compound	space group	case	theory	remark	result
TiAl3-type InPd₃	#139	-	HSE12s	-	bulk modulus B 152 GPa
rhombohedral RhAlH₆	#166	-	RPA@r2SCAN	-	formation energy per atom 0.35 eV per atom
SiGe	P-6m2	-1.5% biaxial strain in the (10-10) plane	GFN1-xTB (tight binding)	-	strain energy E_s 4.880 meV per atom; average in-plane stress (tensile positive) -2.216 GPa
YGaAl2N4	C2/m	-	PBEsol	-	calculated E_g^dir 1.952 eV
YInCu2Te4	P2/m	-	PBEsol	-	formation energy per atom -0.47 eV per atom
trigonal Pt₂VSSe₅	#156	spins alternating (0001) planes	r2SCAN+rVV10	-	net spin moment 0.00 Bohr magnetons per atom
MnCo5Ga4	P4/mmm	-	optB86b-vdW	-	electronic DOS in a window of about ±0.2 eV centered on the Fermi energy 0.594 states/eV per atom; spin polarization near E_F 42.87 %; largest local magnetic moment (spin contribution) 2.799 μ_B
L21 InPd₂Mn	-	+3% biaxial strain in the (001) plane	PBEsol+DMFT	-	highest long-lived on-site d-electron moment in the paramagnetic (PM) phase 3.969 μ_B; largest instantaneous d-electron local moment 4.051 μ_B
trigonal SnPbMgTe₃	#156	-	r2SCANh	-	calculated E_gap 0.58 eV
AlB2-type NbB₂	#191	+2.25% shear strain between [1-100] and [11-20]	HSE06	-	electronic DOS in a window of about ±0.2 eV centered on the Fermi energy 0.277 states/eV per atom; mean magnitude of the group velocity on the Fermi surface 10.22 10⁵ m/s
orthorhombic TiBaO₃	-	+5.4% shear strain between [001] and [010]	r2SCAN	doubtful	harmonic mean of the directional hole effective masses 1.259 m_0
tetragonal ZnHg₂Be₂Te₅	#119	-	PBEsol	-	harmonic mean of the directional hole effective masses 0.157 m_0; G_H 22.16 GPa; VRH Young's modulus 57.97 GPa; elastic stiffness constant C11 83.29 GPa; elastic stiffness constant C12 24.66 GPa
monoclinic Ga₃BN₃P	#8	at 6 GPa	PBEsol	-	electronic DOS in a window of about ±0.2 eV centered on the Fermi energy 0.048 states/eV per atom
orthorhombic Cd₃Hg₂S₃Se₂	#44	-	MACE-MPA-0 (machine-learned potential)	-	formation energy per atom -0.44 eV per atom
hexagonal Au₂BaSi	#194	-	MACE-MPA-0 (machine-learned potential)	-	elastic stiffness constant C44 14.69 GPa; Poisson's ratio (Hill) 0.354; longitudinal wave speed c_L in a polycrystal 2.816 km/s; transverse sound velocity v_t of the polycrystalline aggregate 1.337 km/s; elastic-constant Debye temperature T_D 152.4 K
monoclinic Cd₂BaK₂Se₄	#12	-	PET-OMat-S (machine-learned potential)	without LO-TO splitting	highest Γ-point phonon frequency 190 cm⁻¹